First-principles data

In the lab, unstrained Ni (fcc, Fm-3m) shows an ordered moment of 0.6 μB (for Ni, 0 K, neutron diffraction). r2SCAN+SOC gives hcp Ni in P6$_3$/mmc (+3% shear strain between [1-100] and [11-20]) a density of states N(E) averaged over approximately E$_F$ ± 0.2 eV of 1.518 states/eV per atom, a maximum local spin moment of 0.696 μB and a maximum absolute m$_{orb}$ over all atomic sites of 0.049 μB. OFR2 predicts that SrAg$_4$Sb$_2$ in R-3m has a density of states N(E) averaged over approximately E$_F$ ± 0.2 eV of 0.153 states/eV per atom. r2SCAN predicts that MgCuSn in F-43m has a density of states N(E) averaged over approximately E$_F$ ± 0.2 eV of 0.334 states/eV per atom, an average Fermi velocity of 10.22 10⁵ m/s, a free-carrier plasma energy averaged over all directions of 7.105 eV and a ρ × λ (directional average) of 10.77 10⁻¹⁶ Ω m². AM05 gives Hf2CrN3 in Immm (+1.5% biaxial strain in the (001) plane) a density of states N(E) averaged over approximately E$_F$ ± 0.2 eV of 0.311 states/eV per atom, a spin polarization near E$_F$ of -20.94 % and a maximum local spin moment of 2.451 μB.